First-principles data

1. tetragonal CuGaGeSiP4 in I-4, (1 1 4) face: r2SCAN meta-GGA (remark: may be polar) surface energy 1.09 J/m2
2. rhombohedral ZrNb8 in R-3, (0001) face: r2SCAN meta-GGA surface energy 2.32 J/m2
3. orthorhombic CdAl2Te4 in Pmm2, (1 1 1) face, another cut: r2SCAN+rVV10 surface energy 0.46 J/m2
4. orthorhombic Nb5Ni2B5 in Cmcm, (0 1 1) face, no spin: r2SCAN meta-GGA surface energy 3.39 J/m2
5. monoclinic HfZrO in P2_1/c, (1 1 0) face: r2SCAN meta-GGA surface energy 2.10 J/m2
6. orthorhombic MgNiMnF6 in Pmn2_1, (1 1 0) face: r2SCAN+U surface energy 0.75 J/m2
7. trigonal Ge3NbN5 in P-3m1, (0001) face: r2SCAN meta-GGA surface energy 0.07 J/m2
8. tetragonal NaCoPtO4 in P4_122, (0 0 1) face, no spin: r2SCAN meta-GGA (remark: may be polar) surface energy 1.46 J/m2
9. monoclinic Ge(TeO3)2 in P2_1/c, (0 0 1) face: r2SCAN+rVV10 surface energy 0.97 J/m2
10. trigonal CsKZn2As2 in P-3m1, (0001) face: r2SCAN+rVV10 surface energy 0.48 J/m2
11. tetragonal Zn2GeSiAs4 in I-42m, (1 0 2) face: r2SCAN+rVV10 surface energy 0.83 J/m2
12. rhombohedral Sn4O3F2 in R3, (10-10) face: r2SCAN+rVV10 surface energy 0.27 J/m2